Computed values

formula; system; method; average Born effective charge of Pr [e]; average Born effective charge of Hf [e]; average Born effective charge of O [e]
Pca2₁ HfO2 with 6.25% Pr on cation sites, compensated by vacancies on 1.56% of O sites; stress-free, one quasi-random Hf30Pr2O63 cell; r2SCAN+rVV10; 4.17; 5.18; -2.60